Simulation summary

At the binary-encounter-Bethe (BEB) theory on Hartree-Fock orbitals with an ωB97M-V threshold level, gaseous BMeBr2 (name: dibromo(methyl)borane) (remark: not checked against measurements) shows a Maxwellian EII rate coefficient at kT_e = 2 eV of 2.7e-16 m³/s, a Maxwellian EII rate coefficient at kT_e = 3 eV of 2.5e-15 m³/s, a Maxwellian EII rate coefficient at kT_e = 5 eV of 1.7e-14 m³/s and a Maxwellian EII rate coefficient at kT_e = 10 eV of 8.9e-14 m³/s. At the rev-vdW-DF2 level, cyclo[CCHCHCHCH] adsorbed on Rh(111) precovered with 9.9 O per nm² (in-plane cell area 1.01 nm²) (remark: the layer rearranges into a higher form than its reference, and a lower one may exist; the search may have missed a lower arrangement of the layer) shows a shortest C–Rh bond length between adsorbate and surface of 2.00 angstrom, a longest C-C bond length in the adsorbate of 1.47 angstrom and a C–H bond distance in the adsorbate of 1.09 angstrom. At the r2SCAN on r2SCAN+rVV10 geometries level, an N atom (in N2; bonded to N, and to Mo of the surface) of reacted N2O (split into N2 (on Mo) and O (on Mo)) on Mo(110), with half a layer of O in threefold hollows (2×1) (coverage 0.89 per nm²) (remark: other products may be lower) shows a ground-state partial charge on N from Bader analysis of -0.52 e, a Bader charge of N with the core hole (hole charge included) of -0.86 e and a core-hole-induced increase in the adsorbate's Bader electron count (overestimates CT) of 0.95. According to HSE06 on r2SCAN+rVV10 geometries, a bilayer van der Waals heterostructure of HfSe$_{2}$ on ZrSe$_{2}$ in the antiparallel AbC AcB configuration (atomic planes listed from the bottom, A/B/C for anions, layers strained to share one in-plane unit cell) (remark: not checked against measurements) has a VBM at Γ relative to the vacuum level above of -6.055 eV, a VBM weight on layer 1 from the bottom of 86 %, a VBM weight on layer 2 from the bottom of 14 %, a CBM energy at the M point referenced to the top-surface vacuum level of -4.950 eV, a layer 1 character of the conduction-band minimum (bottom layer = 1) of 100 % and a layer 2 character of the conduction-band minimum (bottom layer = 1) of 0.00 %. According to HSE06 on r2SCAN geometries, an O atom (bonded to 1 In and 2 Ga; 3.45 Å from the defect) at interstitial H (charge -1; as H on metal; nearest metals In at 1.8 Å, In at 2.0 Å, Ga at 2.8 Å, In at 3.0 Å and Ga at 3.7 Å) in amorphous InGaO_x (In/Ga = 3/1) (remark: such values missed their lab check; a learned potential made the glass; usually not the lowest form at this charge) has a NQCC C_Q for ¹⁷O of 5.16 MHz. According to HSE06 on r2SCAN geometries, a Zn atom (bonded to 5 O; 3.73 Å from the defect) at an O vacancy holding one H (charge -1; as H on metal; the missing O was bonded to 2 Ga and 1 Zn; nearest metals Ga at 1.8 Å, Zn at 1.9 Å, Ga at 2.7 Å, Ga at 3.1 Å and Ga at 3.4 Å) in amorphous multicomponent oxide with In, Ga and Zn cations in a mole ratio of 1:1:4 (remark: such values missed their lab check; a learned potential made the glass; it may ionize in a larger cell; metals trap two of the electrons, and in HSE06 such forms are almost never as stable as charge +1) has a C_Q (e²qQ/h) of ⁶⁷Zn of 14.5 MHz. At the r2SCAN-D4/SMD//B3LYP-D4 level, Si-F hydrolysis (aq., NH$_{3}$-assisted, Si(SiH$_{3}$)$_{3}$-F cluster for post-halogen-etch Si) (associative attack at 1 molar etchant, with 3 more water molecules included explicitly) (remark: this method missed its lab check) shows a G$_{rel}$ of the reactant complex (RC) at 25 °C, with the infinitely separated reactants set to zero of 20.0 kJ/mol, a G$_{rel}$ of the Si–O bond-forming, H-transfer transition state TS1 (25 °C, zero at separated reactants) of 20.5 kJ/mol, a Gibbs free energy of the intermediate (adduct) relative to the separated reactants at 25 °C of 20.4 kJ/mol, a Gibbs free energy of TS2 (Si–F bond cleavage) relative to the separated reactants at 25 °C of 29.3 kJ/mol and a free energy of the product complex with respect to the isolated reactants at 25 °C of -10.4 kJ/mol. According to r2SCAN on HSE06 geometries, Cu on Si's site in zinc-blende SiGe (F-43m) (an ordered alloy, charge 0, spin 1/2, about Cs symmetry, nucleus: Si with 4 Ge at 2.40 to 2.41 Å, 5.99 Å from the atom with the most spin) (remark: not the lowest state that a search found; not HSE06's ground state; probably depends on the cell's size; a mean over unlike nuclei or directions; sensitive to the k-mesh; rough, as it's sensitive to the k-mesh; the isotropic part lacks core polarization) has an isotropic hyperfine interaction with the ²⁹Si nucleus of -25.6 MHz and an anisotropic ²⁹Si hyperfine constant b (A∥ = a + 2b) of -5.35 MHz. At the HSE06-D3(BJ)//r2SCAN+rVV10 level, the reaction Si2H6 → SiH2(SiH3)* + H* on bare Si(100), with buckled dimers (p(2×2)) (1.18 nm² cell) (remark: r2SCAN+rVV10 missed its lab check on barriers; a lower path may exist) shows an activation energy from the adsorbed state of 0.22 eV and an E$_{TS}$ relative to the separated reactants of -0.62 eV. According to ωB97X-D3(BJ), the gas-phase reaction MoO2Br2 + SiH(OSiH3)3 → Mo(OSi(OSiH3)3)(OH)Br2 (second reactant: a molecular model of a hydride; surface modeled: silica) has an entropy of activation at 298 K with respect to the free reactants (singlet channel, 1 bar standard state) of -188.7 J/(mol K) and a zero-point energy correction to the activation enthalpy from separated reactants (singlet pathway) of -5.1 kJ/mol. At the r2SCAN+rVV10 level, a single Mo adatom on free-standing pristine monolayer 1H-MoS$_{2}$ under 2% biaxial tensile strain (at its final position after adsorption) shows a net Bader charge of Mo of 0.93 e, a Hirshfeld spin population of Mo, N↑ − N↓ of 2.90 Bohr magnetons, a M$_{tot}$ of 4 Bohr magnetons, a shortest Mo-S distance of 2.27 angstrom and a minimum Mo-Mo interatomic separation of 2.77 angstrom. According to r2SCAN+rVV10, the reaction Si2H6(g) + Cl* → SiH3* + SiH3Cl(g) (exchange with a surface group; the two bonds swap partners) at a surface Ge atom on chlorine-passivated germanium (111) surface (A = 1.25 nm² per surface cell) has a zero-point correction to E$_{ads}$ before reaction of 0.01 eV and a ZPE correction to the reaction energy, separated reactants → separated products of 0.04 eV. At the TASK on r2SCAN geometries level, SiGe:N (F-43m, N_N = 2.2×10²⁰ cm⁻³, 0.926% of Si sites) (ordered alloy supercell, periodic charge-neutral doping, pristine r2SCAN lattice constants, SOC not included) (remark: not checked against measurements) shows a M$_{rms}$·V$_{cell}$ for dopant scattering of electrons (q = 0.38 Å⁻¹, states 0.00 eV from E$_{c}$) of 110 eV Å³. According to r2SCAN-D4//ωB97X-D3(BJ), the gas-phase ion-pair formation e⁻ + Ag(dmae) → Ag⁻ + dmae⁺ (rearranged) + e⁻ (dmae: 2-dimethylaminoethoxo) (remark: not checked against measurements) has a minimum energy thermochemically required for the reaction at 0 K of 5.91 eV. According to HSE06 on r2SCAN geometries, an O atom (bonded to 2 In and 2 Zn; to 2 In and 1 Zn without the defect; 2.46 Å from the defect) at interstitial H (charge -1; as H on metal; nearest metals Zn at 1.8 Å, In at 1.9 Å, Zn at 2.5 Å, In at 3.4 Å and Zn at 3.5 Å) in amorphous InGaZnO4 (cooled at 3 K/ps) (remark: such values missed their lab check; a learned potential made the glass; usually not the lowest form at this charge; includes a lasting rearrangement of the glass) has a NQCC C_Q for ¹⁷O of -2.20 MHz. At the r2SCAN-D4//ωB97X-D3(BJ) level, gaseous O2 (name: oxygen) (remark: this method's mean absolute error is over its lab check's limit) shows an adiabatic electron affinity EA_ad of 0.22 eV. According to CCSD(T)//ωB97X-D3(BJ), the gas-phase dissociative ionization e⁻ + Hf(NH3) → Hf + NH3⁺ + 2 e⁻ (remark: not checked against measurements; an atom's spin-orbit lowering may be too small) has a minimum energy thermochemically required for the reaction at 0 K of 10.71 eV. According to ωB97M-V//ωB97X-D3(BJ), the gas-phase ion-pair formation e⁻ + HfMeCl → HfCl⁺ + CH3⁻ + e⁻ (remark: not checked against measurements; spin-contaminated) has a minimum energy thermochemically required for the reaction at 0 K of 10.00 eV. According to r2SCAN meta-GGA, the F_O defect in a-Ga-Zn-O (Ga/Zn = 1/5) (Fermi level at the conduction-band minimum, relative to ½F$_{2}$ and ½O$_{2}$) (remark: a learned potential made the glass; not checked against measurements; some of its traps are shallow in r2SCAN, and may ionise in a larger cell) has a site-to-site variation (standard deviation) of ΔH$_{f}$ for the defect with charge -1 of 0.37 eV. At the scalar-relativistic ωB97M-V level, an isolated Br⁰–Xe⁰ atom pair (ΔE = E$_{pair}$ − ΣE_atom, lowest electronic state identified) (remark: not checked against measurements) shows a V(r = 2.2 Å) of 3.315 eV, a V(r = 2.4 Å) of 1.478 eV, a V(r = 2.6 Å) of 0.590 eV, a V(r = 2.8 Å) of 0.185 eV and a V(r = 3 Å) of 0.014 eV. According to harmonic transition-state theory on r2SCAN+rVV10//rev-vdW-DF2, the reaction HCO* → CO* + H* on Al-terminated Al3Ti(110) (remark: the same calculation in rev-vdW-DF2 missed its lab check on barriers) has a log10(k$_{1}$/s⁻¹), forward step, T = 200 °C of 8.4, a log10(k$_{1}$/s⁻¹), forward step, T = 300 °C of 9.4, a log10(k$_{1}$/s⁻¹), forward step, T = 400 °C of 10.1 and a base-10 logarithm of the per-site reverse rate constant in s⁻¹ at 300 °C and unit coverages of 8.2. According to HSE06-D3(BJ)//r2SCAN+rVV10, the reaction O-H* + Ru(dmpd)2 → O-Ru(dmpd)* + Hdmpd (Ru(dmpd)2 = bis(2,4-dimethylpentadienyl)ruthenium) on amorphous MoO$_{3}$ with 4.1 OH/nm² (model of the native oxide on Mo) (A = 1.46 nm² per cell) (remark: r2SCAN+rVV10 missed its lab check on barriers; from a constrained structure, not a true saddle; one patch of a glass that a learned potential made) has an E$_{TS}$ relative to the separated reactants of 0.32 eV. At the transition-state theory on HSE06-D3(BJ)//r2SCAN+rVV10 level, the reaction N-H* + MoCl5 → N-MoCl4* + HCl at a full inhibitor layer of pinacolborane (bound by HBpin + H* → BC6H12O2* + H2; 1.7 per nm²) on amorphous Si3N4 with 4.3 NH2 and 4.3 NH per nm² (1.16 nm² cell, gas at 10 Pa) (remark: not checked against measurements; its edge-sharing tetrahedra may be unusually reactive; one patch of a glass that a learned potential made; other bonds change too; the slab has a lower form; with estimated vibrations) shows a decadic logarithm of the reverse reaction rate constant, k in s⁻¹, at 400 °C of 3.5, an Arrhenius activation energy for product desorption into the gas phase at 400 °C of 0.48 eV and a log10 k in s⁻¹ for the product desorption step at 400 °C of 12.4. At the HSE06-D3(BJ)//r2SCAN+rVV10 level, the reaction SiH3* → SiH3(g) (desorption of a radical) at a surface Si atom on otherwise H-covered 4H-SiC(11-20) (a neighbouring C bears H, 1.07 nm² cell) (remark: not checked against measurements) shows a reaction energy for desorption of 3.37 eV. At the rev-vdW-DF2 level, an ordered monolayer of the phosphonic acid C7H9O3P (R-PO(OH)2 → RPO3H* + H*, R = benzyl, H* on a surface anion) on clean Cu$_{2}$O(111) (grafting density 3.23 molecules/nm², 1 per simulation cell) (remark: not checked against measurements; a non-stoichiometric surface may be more stable; includes a rearrangement of the surface) shows an average reaction energy per adsorbate (uncoated surface and gas as reference, negative = favourable) of -2.57 eV and a ΔE$_{rxn}$ per unit area (vs uncoated surface + gas, negative if exothermic) of -8.3 eV/nm². According to harmonic transition-state theory on r2SCAN+rVV10//rev-vdW-DF2, the reaction Ru(Cp)* + H* → Ru* + CpH* on Ru(0001) (remark: the same calculation in rev-vdW-DF2 missed its lab check on barriers; the saddle is only one stage's, and another may be higher; DFT didn't follow the whole path) has a log10(k$_{f}$/s⁻¹) at 200 °C, per site at unit coverages of -7.0, a log10(k$_{f}$/s⁻¹) at 300 °C, per site at unit coverages of -3.8, a log10(k$_{f}$/s⁻¹) at 400 °C, per site at unit coverages of -1.6 and a base-10 logarithm of the per-site reverse rate constant in s⁻¹ at 300 °C and unit coverages of 4.0. According to PBEsol on rescaled r2SCAN geometries, a freestanding 1.86-nm-thick (100)-oriented thin film of nickel monoaluminide (Pm-3m, cubic) (13-layer slab, Al-terminated on both sides) (remark: this method missed its lab check on elements' work functions) has a work function of 3.98 eV. According to r2SCAN+rVV10, SiH(NMe2)3 adsorbed on bare anatase TiO2(101) (coverage 0.86 per nm², intact) (remark: at best metastable, as a reacted form is lower in r2SCAN+rVV10) has an energy cost of deforming the surface to its adsorbed geometry of 0.55 eV, an adsorbate preparation energy of 0.94 eV, an interaction energy of the deformed adsorbate and surface of -2.97 eV and an E$_{c}$^nl contribution to E$_{ads}$ of -0.78 eV. At the DD-PBE0 level, an interstitial O$_{2}$ in amorphous InGaZnO_x (In:Ga:Zn = 2:3:1) (void-adjacent site where it sits as triplet O$_{2}$ in charge state 0, neither O bonded to a metal) (remark: a learned potential made the glass; not checked against measurements, and a related check on crystals missed; one site in one model) shows an E$_{c}$ − ε(0/2-) of 1.07 eV, an E$_{c}$ − ε(0/-) of 1.04 eV and an E$_{c}$ − ε(-/2-) of 1.09 eV. At the ωB97M-V//PBE0-D3(BJ) level, the gas-phase reaction vtms → Si(CH2)(CH3)(CHCH2) + CH4 (vtms: vinyltrimethylsilane, SiC5H12) (remark: not checked against measurements) shows a molar enthalpy of reaction at 298 K of 208.0 kJ/mol. At the r2SCAN+rVV10 level, the reaction Hacac → C5H7O2* + H* (by C-H scission, with further changes of bonds; Hacac = acetylacetone (enol)) on clean C54-TiSi$_{2}$(001) (A = 1.57 nm² per cell) (remark: the slab has a lower form) shows a d$_{TS}$(C–H) of the bond cleaved in the reaction of 1.53 angstrom and a lower bound on the saddle-point imaginary frequency of 831 cm-1. At the ωB97M-V//r2SCAN+rVV10 level, Hf(NMe2)4 adsorbed on bare AlN(10-10) (coverage 0.59 per nm², intact) (remark: not checked against measurements; partly dissociated, with a bond stretched by over 18%) shows an adsorption energy E$_{ads}$ (negative = exothermic) of -6.18 eV.